We ran PBEsol on Si: silicon with 2 B, 1 F and 1 H added, and 1 Si removed, in charge state −1, structure 7f9e63 and found that its energy relative to the initial configuration is -1.09 eV.